Simulation summary

At the r2SCAN+rVV10 level, the reaction Si-O + H2 → Si-H + H-O of one molecule with one Si-O bond in OSG network (SiCOH) of composition Si$_{27}$C$_{18}$O$_{45}$H$_{54}$ with 1.5 silicon atoms per CH3 group (at one 1.63 Å bond picked for a low product, with the attacked Si bonded to 3 O and 1 C, and the leaving O to 2 Si at an angle of 140° to the bond, in the product) (remark: the glass is a bond-switching model) shows a Bader charge of the attacked Si of 3.01 e, a Bader charge of the leaving O of -1.47 e, a Bader charge of the molecule's attacking H of -0.67 e and a Bader charge of the transferred H of 0.65 e. At the r2SCAN+rVV10 level, the reaction Si-C + H2 → Si-H + H-C of one molecule with one Si-C bond in a-SiCN:H (39 at.% H, Si$_{36}$N$_{22}$C$_{28}$H$_{54}$) (at one 1.89 Å bond picked for a low product, with the attacked Si bonded to 1 H, 1 N and 2 C, and the leaving C to 1 H and 3 Si at angles of 90°, 110° and 146° to the bond, in the product) (remark: the glass is a bond-switching model) shows a Bader charge of the attacked Si of 2.80 e, a Bader charge of the leaving C of -1.41 e, a Bader charge of the molecule's attacking H of -0.68 e and a Bader charge of the transferred H of 0.00 e. According to r2SCAN+rVV10, the reaction Si-CH3 + H2O → Si-OH + CH4 of one molecule with one Si-CH3 bond in carbon-doped oxide (SiCOH) with one CH3 per Si (amorphous Si$_{22}$C$_{22}$O$_{33}$H$_{66}$ model) (product of attack on Si bonded to 2 O and 2 C, at one 1.85 Å bond chosen for a low-energy TS, the leaving C linked to 3 H and 1 Si with angles of 111°, 111° and 113° to that bond) (remark: the glass is a bond-switching model) has a Bader charge of the attacked Si of 3.15 e and a Bader charge of the molecule's O of -1.46 e. According to r2SCAN+rVV10, the reaction Si-O + H2O → Si-OH + H-O of one molecule with one Si-O bond in amorphous Si2N2O (at one 1.64 Å bond picked as typical, with the attacked Si bonded to 1 O and 3 N, and the leaving O to 2 Si at an angle of 114° to the bond, before the molecule comes) (remark: a learned potential made the glass) has a Bader charge of the attacked Si of 3.15 e and a Bader charge of the leaving O of -1.63 e. According to r2SCAN+rVV10, the reaction Si-C + NH3 → Si-NH2 + H-C of one molecule with one Si-C bond in a-SiCN:H (21 at.% H, Si$_{46}$N$_{32}$C$_{26}$H$_{28}$) (at one 1.91 Å bond picked for a low product, with the attacked Si bonded to 2 N and 2 C, and the leaving C to 1 H and 3 Si at angles of 84°, 114° and 122° to the bond, at the transition state) (remark: the glass is a bond-switching model) has a Bader charge of the attacked Si of 2.98 e, a Bader charge of the leaving C of -1.97 e, a Bader charge of the molecule's N of -1.54 e and a Bader charge of the transferred H of 0.49 e. At the r2SCAN+rVV10 level, the reaction Si-C + NH3 → Si-NH2 + H-C of one molecule with one Si-C bond in amorphous SiOC (9 at.% C, no H, modeled as Si$_{42}$C$_{10}$O$_{64}$) (at one 1.96 Å bond picked for a low product, with the attacked Si bonded to 3 O and 1 C, and the leaving C to 4 Si at angles of 105°, 106° and 127° to the bond, at the transition state) (remark: the glass is a bond-switching model; the highest of 3 saddles; a higher saddle may lie on the way) shows a Bader charge of the attacked Si of 3.22 e, a Bader charge of the leaving C of -2.57 e, a Bader charge of the molecule's N of -1.56 e and a Bader charge of the transferred H of 0.46 e. At the r2SCAN+rVV10 level, the reaction Si-H + HCl → Si-Cl + H2 of one molecule with one Si-H bond in hydrogenated amorphous silicon-carbon alloy (a-SiC:H) with 42 at.% H (model composition Si$_{40}$C$_{44}$H$_{60}$) (at one 1.48 Å bond picked as typical, with the attacked Si bonded to H at 1.48, C at 1.92, C at 1.93 and C at 2.03 Å, and the leaving H to 1 Si, in the product) (remark: the glass is a bond-switching model) shows a Bader charge of the attacked Si of 2.61 e and a Bader charge of the molecule's Cl of -0.77 e. At the r2SCAN+rVV10 level, the reaction Si-O + NH3 → Si-NH2 + H-O of one molecule with one Si-O bond in glassy SiO$_{2}$ (at one typical 1.63 Å bond of the attacked SiO4 unit, leaving O shared by 2 Si with a bond angle of 125°, molecule adjacent prior to reaction) (remark: a learned potential made the glass) shows a Bader charge of the attacked Si of 3.28 e, a Bader charge of the leaving O of -1.63 e, a Bader charge of the molecule's N of -1.19 e and a Bader charge of the transferred H of 0.41 e.